Calculations on a Ge-for-Mg substitution (GeMg) in cubic ordered Mg0.25Zn0.75Se (P-43m, #215) (ordered compound, μi set to the pure elements) with HSE06 (remark: not checked against measurements) yield a formation energy with the Fermi level at midgap of 3.31 eV, a q minimizing the formation energy E_f(q) at EF = Eg/2 above the VBM of 1 e, a formation energy E_f of the defect with charge +2 for a Fermi level at the top of the valence band of 0.68 eV, a formation energy E_f of the defect with charge +1 for a Fermi level at the top of the valence band of 1.99 eV and a formation energy E_f of the defect with charge 0 for a Fermi level at the top of the valence band of 3.51 eV.
Calculations on a Ba-for-B substitution (BaB) in c-BP (Δμi = 0 for all elements, relative to the elemental phases) with rev-vdW-DF2 with HSE06 band edges (remark: not converged with the cell's size; not checked against measurements) yield a formation energy with the Fermi level at midgap of 8.67 eV and a q minimizing the formation energy E_f(q) at EF = Eg/2 above the VBM of 0.00 e.
Calculations on interstitial Fe in ZnTe (F-43m) (with the pure elements as reservoirs) with rev-vdW-DF2 with HSE06 band edges (remark: a lower state may be missing; the guest may have taken a host atom's site; not checked against measurements) yield a formation energy with the Fermi level at midgap of 2.66 eV and a q minimizing the formation energy E_f(q) at EF = Eg/2 above the VBM of 0.00 e.
With HSE06, we obtain for a Mg-for-Al substitution (MgAl) in luzonite-type Ga0.75Al0.25As (ordered compound, μi set to the pure elements) (remark: not checked against measurements) a formation energy with the Fermi level at midgap of 0.44 eV, a q minimizing the formation energy E_f(q) at EF = Eg/2 above the VBM of -1 e and a formation energy E_f of the defect with charge -1 for a Fermi level at the top of the valence band of 1.28 eV.